With r²SCAN+rVV10, we obtain for the reaction Ru(chd)(CO)3 → C9H7O3Ru* + H* (by C-H scission, on the surface's metal atoms; Ru(chd)(CO)3 = tricarbonyl(1,3-cyclohexadiene)ruthenium) on uncovered cubic TaN(100) in a distorted form (1.54 nm² cell) (remark: a structure isn't fully relaxed; other bonds change too; the ideal slab's distortion is peculiar to this cell) a C–H separation at the saddle point for the bond that breaks of 1.63 angstrom, a TS imaginary frequency (lower bound) of 958 cm^-1 and a ZPE correction to the transition-state energy, relative to the separated reactants of -0.25 eV.